{"formula": "non-crystalline LaAlO₃", "case": "reaction La-O + HBr → La-Br + H-O of one molecule with one La-O bond, lowest found in a search over such bonds", "xc": "rev-vdW-DF2 on r2SCAN+rVV10 geometries", "remark": "the same calculation in r2SCAN+rVV10 missed its lab check on reaction energies; a learned potential made the glass; the search is unsure in glasses with a metal; the attacked bond doesn't fully break", "reaction energy (from the free gas and the empty glass, negative if favourable) [eV]": -1.04}
{"formula": "SiH₄(ads) → SiH₃(ads) + H(ads) over Cp-precovered (1.9 per nm²) Co/Si-terminated CoSi(100)", "case": "1.56 nm² cell", "xc": "rev-vdW-DF2", "remark": "this method missed its lab check on clean surfaces' barriers; the clean surface's value is doubtful; the clean surface's cell may differ in width", "energy of the transition state less that on the clean surface, both relative to the gas [eV]": -0.02}
{"formula": "bixbyite In₂O₃", "case": "Te-on-O substitution, net spin 1 μB at charge +1 and 0 μB at charge 0", "xc": "r²SCAN", "remark": "one charge is never the lowest (negative U); such energies were too low in their lab check", "vertical photoionization energy (electron release from charge 0) [eV]": 1.07}
{"formula": "TaN", "sg": "No. 187", "case": "Cd diffusion by exchange with a vacancy, on N's site, paired with a vacancy of N", "xc": "RPBE on r2SCAN geometries", "remark": "the same calculation in r2SCAN missed its lab check; may not be converged with the cell's size; a structure wasn't relaxed in its final electronic state", "activation energy of diffusion at a fixed vacancy concentration [eV]": 2.56}
{"formula": "Ba/Mo co-substituted ZrO₂ (monoclinic, P21/c) with cation fractions of 3.12% and 3.12%, respectively", "case": "stress-free, one quasi-random Zr30BaMoO64 cell", "xc": "LDA", "remark": "not checked against measurements", "mean optical permittivity": 5.49}
{"formula": "low quartz (SiO₂)", "case": "S-on-O substitution next to a H interstitial defect, net spin 1 μB at charge 0 and 0 μB at charge -1, in a metastable form at charge 0", "xc": "DD-r2SCAN", "remark": "one charge is never the lowest (negative U); such values missed their lab check", "vertical emission energy if radiative (electron capture at charge 0) [eV]": 3.38, "vertical photoionization energy (electron release from charge -1) [eV]": 6.16, "vertical emission energy if radiative (hole capture at charge -1) [eV]": 4.42, "vertical photoionization energy (hole release from charge 0) [eV]": 7.21}
{"formula": "aqueous cleavage of the Ga-O bond of Ga(OH)2(H2O)-OSn(OH)3 (a cluster model of an oxide of In, Ga, Zn or Sn, such as IGZO or ITO) by water", "case": "3 further explicit waters, in pure water, hydrolysis", "xc": "PBE0-D3(BJ)/SMD//B3LYP-D4", "remark": "this method missed its lab check; the change with temperature is unreliable; the metal has fewer neighbors than in many solids, so may react far more easily than its film; the metal may hold too few waters; ωB97M-V's barriers on metals are below measured ones; forms with a further bridge, which can be much lower, were left out", "log10 of the Eyring rate per bond in s⁻¹ (80 °C, in pure water)": 8.5, "log10 of the Eyring rate per bond in s⁻¹ (160 °C, in pure water)": 9.4}
{"formula": "formation of cyclo[CH₂CH₂CH₂CHCH]* and H* from cyclo[CH₂CH₂CH₂CH₂CH]* on the HfN(100) facet with Hf/N termination", "xc": "optB88-vdW//rev-vdW-DF2", "remark": "the same calculation in rev-vdW-DF2 missed its lab check", "activation barrier from the adsorbed reactant [eV]": 0.97}
{"formula": "clean (100) surface of MgO", "case": "surface O atom (bonded to 5 Mg, and to W of the adsorbate; 0.3 Å above the adsorbate-free surface's top heavy atom) beside the adsorbed product of the step WF6 → WF5* + F*, coverage 0.71 per nm²", "xc": "HSE06 ΔSCF on r2SCAN+rVV10 geometries", "remark": "its lab check passed, but had no case like this; the product may have lower forms", "core-level O 1s binding energy (from the vacuum level of the adsorbate-free surface, calibrated to one measured line) [eV]": 534.23, "core-level O 1s binding-energy shift (relative to the substrate's own line) [eV]": 0.53}
{"formula": "rutile TiO₂, clean (110) surface", "case": "ordered monolayer of the carboxylic acid C3H6O2 (R-COOH → RCOO* + H*, R = ethyl, H* on a surface anion), 3.49 molecules per nm², 2 per cell", "xc": "optB88-vdW on rev-vdW-DF2 geometries", "remark": "not checked against measurements; sensitive to the slab's thickness; protons moved, so the layer isn't quite the equation's product", "reaction energy per molecule (from the uncoated surface and the gas, negative if favourable) [eV]": -1.90}
{"formula": "Si(100)-(2×1):F with one F per dimer atom", "case": "etch step (*Si)2(*SiF)SiF → the surface without it + SiF2(g) (SiF2 leaving, with its neighbour's F; doped with As; As in place of a subsurface Si, two bonds from the site), 1.18 nm² cell", "xc": "RPBE//r2SCAN+rVV10", "remark": "r2SCAN+rVV10 missed its lab check on desorption; a state is metallic, and so sensitive to the k-mesh; for the first to leave a perfect terrace; for very heavy doping, and the dopant's effect is uncertain by about 0.1 eV", "reaction energy (to the separated products) [eV]": 3.14}
{"formula": "Ge(110) with one H on each top Ge atom", "case": "etch step (*Ge)(*GeH)GeI2 + I2(g) → (*Ge)GeI3 + *GeHI (I2 breaking the Ge-Ge chain bond; once the site has reacted with 1 HI), 1.36 nm² cell", "xc": "r2SCAN+rVV10", "remark": "other bonds change too", "zero-point correction to the reaction energy (from the separated reactants to the product) [eV]": -0.05}
{"formula": "SiHCl₂* on Si-terminated RhSi(011) (MnP prototype, b < a < c) at a preadsorbed Si coverage of 12.6 nm⁻²", "case": "1.58 nm² cell", "xc": "rev-vdW-DF2", "remark": "this method missed its lab check on clean surfaces; the search may have missed a lower arrangement of the layer", "formation energy (against HCl(g), SiH4(g) and H2(g)) [eV]": -2.42}
{"formula": "baddeleyite-type HfO₂", "case": "F-on-O substitution next to an Y-on-Hf substitution, in its lowest form at each charge", "xc": "HSE06", "remark": "the supercell may bias an open shell's anisotropy; not checked against measurements", "slope of the formation energy with tensile biaxial strain in the (001) plane (charge -1, Fermi level at the valence band top) [meV/%]": -156, "slope of the formation energy with tensile strain under uniaxial stress along [100] (charge -1, Fermi level at the valence band top) [meV/%]": -106}
{"formula": "Cu(111) (clean surface)", "case": "surface Cu atom (bonded to 9 Cu, and to C of the adsorbate; 0.1 Å above the adsorbate-free surface's top heavy atom; one of 3 alike) beside the adsorbed product of the step AlMe3 → AlMe2* + Me*, coverage 1.14 per nm²", "xc": "r2SCAN on r2SCAN+rVV10 geometries", "remark": "the product may have lower forms", "Bader charge of Cu (ground state) [e]": 0.12, "Bader charge of Cu (with the core hole, counting its charge) [e]": 0.62, "range of the initial-state Cu 2p3/2 shifts over the like atoms (highest less lowest) [eV]": 0.06}
{"formula": "fluorinated α-Al₂O₃(0001) with 10.2 F/nm²", "case": "reaction Al* + F* + Al(CH3)3(g) → Al(CH3)* + AlF(CH3)2(g) at a top Al atom (originally bonded to 3 F and 3 O), in a rebuilt form of the surface, 1.37 nm² cell", "xc": "RPBE//r2SCAN+rVV10", "remark": "not checked against measurements; a state may be metastable; the surface has many rebuilt forms, and lower ones may exist", "reaction energy of the ligand's uptake [eV]": -0.35}
{"formula": "dicobalt hexacarbonyl tert-butylacetylene adsorbed on GaN(0001), with NH2 on three in four of the top Ga atoms and NH3 on the rest", "case": "coverage 0.95 per nm², intact", "xc": "r2SCAN+rVV10", "remark": "not checked against measurements; the slab has an unscreened polarization field", "adsorption energy (negative if bound) [eV]": -0.91}
{"formula": "HfZrO₄", "sg": "No. 7", "case": "N-on-O substitution next to a Sr-on-Hf substitution, polar orthorhombic phase, Hf and Zr in alternate (001) planes, charge +2, spin 1/2, on the O site with 2 Hf and 1 Zr at a mean 2.11 Å, about C1 symmetry, nucleus: Sr with 7 O at 2.26 to 2.79 Å and 1 N at 2.53 Å, part of the defect, 2.53 Å from the atom with the most spin", "xc": "HSE06", "remark": "the isotropic part lacks core polarization", "principal ⁸⁷Sr hyperfine value (smallest in size) [MHz]": 0.65, "principal ⁸⁷Sr hyperfine value (middle in size) [MHz]": 2.30, "principal ⁸⁷Sr hyperfine value (largest in size) [MHz]": 2.45}
{"formula": "amorphous oxide with a metal composition of In:Ga:Zn = 3:1:1", "case": "O atom (bonded to 2 In, 1 Ga and 1 Zn; 2.64 Å from the defect) at an O vacancy with one H 3.6 Å away (charge -1; as H on metal; the missing O was bonded to 2 In and 1 Zn; the metals nearest to the vacant site are In at 1.6 Å, In at 2.1 Å, In at 2.2 Å, Zn at 2.6 Å and Zn at 3.1 Å)", "xc": "HSE06 on r2SCAN geometries", "remark": "such values missed their lab check; a learned potential made the glass; it may ionize in a larger cell; metals trap two of the electrons, and in HSE06 such forms are almost never as stable as charge +1", "quadrupole coupling C_Q of ¹⁷O [MHz]": -0.79}
{"formula": "a shorted capacitor of polar (Pca21) Hf0.5Zr0.5O2 (001) between Ta-ended TaN(111) electrodes", "case": "8 cation planes thick, ordered alloy, rock-salt TaN strained to fit the film, abrupt single-domain model, polarization counted from cubic fluorite, with 1 O removed for each outermost cation at its top interface", "xc": "LDA on r2SCAN+rVV10 geometries", "remark": "not checked against measurements; an electrode reconstructed", "difference between the polarities in the two interfaces' mean electron barrier (polarized up minus down) [eV]": -0.82, "energy difference between the polarities (polarized up minus down) [J/m²]": 0.13}
{"formula": "pristine β-Ga₂O₃(010)", "case": "F atom (bonded to Mo, and to Ga of the surface; one of 3 alike) of intact adsorbed MoF6, coverage 0.73 per nm²", "xc": "PBEsol ΔSCF on r2SCAN+rVV10 geometries", "remark": "not checked against measurements; the surface is metastable, as it has a lower form; partly dissociated, with a bond stretched by over 18%; at best metastable, as a reacted form is lower; a bond of the surface opens", "core-level F 1s binding-energy shift (relative to F bonded to Mo in gaseous MoF6) [eV]": -2.10}
{"formula": "NH₃-promoted Si–N hydrolysis of the silicon nitride model cluster Si(NHSiH₃)(OH)₂-NHSiH₃ in water", "case": "3 further explicit waters, etchant at 1 mol/L, associative path", "xc": "PBE0-D3(BJ)/SMD//B3LYP-D4", "remark": "this method missed its lab check; the change with temperature is unreliable; ωB97M-V's Si-N barriers are far below those from measured etch rates", "log10 of the Eyring rate per bond in s⁻¹ (80 °C, 1 mol/L of etchant)": 1.9}
{"formula": "(11-20) face of 4H-SiC, initially bare, after uptake of 3.7 Cl per square nanometre", "case": "1.07 nm² cell", "xc": "rev-vdW-DF2//r2SCAN+rVV10", "remark": "r2SCAN+rVV10 missed its lab check on level shifts", "shift of the vacuum level from the unmodified surface (against the potential deep in the slab) [eV]": 0.52}
{"formula": "As2Se3", "sg": "C2/m", "case": "interstitial Pd", "xc": "r2SCAN+rVV10", "Bader charge of the Pd atom (defect charge +2) [e]": 0.19, "Bader charge of the Pd atom (defect charge 0) [e]": -0.03}
{"formula": "unmodified tantalum (110)", "case": "ordered monolayer of the sulfonic acid C18H38O3S (R-SO3H → RSO3* + ½ H2, R = octadecyl), 5.21 molecules per nm², 2 per cell", "xc": "rev-vdW-DF2", "remark": "this kind of calculation missed its lab check; such changes were mostly too negative", "change in work function on coating [eV]": -3.08}
{"formula": "HCHO adsorbate on Ru(0001) with an existing adlayer of 1.9 C5H4Me per nm²", "case": "1.59 nm² cell", "xc": "optB88-vdW//rev-vdW-DF2", "remark": "the same calculation in rev-vdW-DF2 missed its lab check on clean surfaces; the clean surface's cell may differ in width", "change in adsorption energy from the clean surface (positive if weaker) [eV]": 0.02}
{"formula": "gallium zinc oxide (amorphous, 2 Ga per 1 Zn)", "case": "Zn atom (bonded to 4 O; 3.61 Å from the defect) at an O vacancy (charge 0; the missing O was bonded to 2 Ga and 1 Zn; nearest metals Ga at 1.7 Å, Zn at 1.7 Å, Ga at 2.4 Å, Ga at 3.2 Å and Ga at 3.5 Å)", "xc": "HSE06 on r2SCAN geometries", "remark": "such values missed their lab check; a learned potential made the glass", "quadrupole coupling C_Q of ⁶⁷Zn [MHz]": -17.8}
{"formula": "m-ZrO₂", "case": "Mg-on-Zr substitution next to a N-on-O substitution, charge +2, spin 1/2, on the O site with 3 Zr at a mean 2.09 Å, about C1 symmetry, nucleus: Zr with 7 O at 2.09 to 2.28 Å, 3.31 Å from the atom with the most spin", "xc": "PBEsol on HSE06 geometries", "quadrupole coupling eQVzz/h of ⁹¹Zr [MHz]": -44.5, "net spin on the atom (in its Voronoi cell) [electrons]": 0.013}
{"formula": "yttrium-doped cubic SrTiO₃ (space group Pm-3m), 12.5% Sr-site substitution, 2.1×10²¹ cm⁻³", "case": "periodic array of neutral dopants, at the undoped r2SCAN lattice, no spin-orbit coupling", "xc": "r²SCAN", "remark": "not checked against measurements; forms that distort the whole host were lower", "dopant scattering potential for electrons (rms matrix element times cell volume, between states 0.80 Å⁻¹ apart and 0.09 eV from the band edge) [eV Å³]": 6}
{"formula": "adsorbed Cl atom on the Al-terminated Al₃Ta(110) surface precovered with 8.6 C atoms/nm²", "case": "1.4 nm² cell", "xc": "rev-vdW-DF2", "remark": "the surface itself rearranges; the layer rearranges into a lower form than its reference; the layer has a lower arrangement that the search missed; may include a further rebuilding of the surface", "shortest bond from adsorbate Cl to surface Al [Å]": 2.32}
{"formula": "Mo₃Si", "sg": "No. 223", "case": "Ni diffusion by exchange with a vacancy, on Mo's site, paired with a vacancy of Mo", "xc": "RPBE on r2SCAN geometries", "remark": "not checked against measurements; an upper bound; activation energies built on it missed their lab check", "migration barrier (in all three dimensions) [eV]": 1.95, "top of the highest hop in which the guest moves (above the lowest guest-vacancy pair) [eV]": 0.93}
{"formula": "a free-standing (0001) film of 7 cation layers cut from wurtzite (P63mc) AlN", "case": "2×2 cell, with 3 × (OH⁻ added on the positive face and H⁺ added on the negative face), doped with 1 Sc for Al per 33 Å² cell, dopants in the outermost cation layer at the polarization's negative face", "xc": "r2SCAN+rVV10", "remark": "this method missed its lab check", "segregation energy from the film's middle (negative if favorable) [eV per Sc]": 0.132}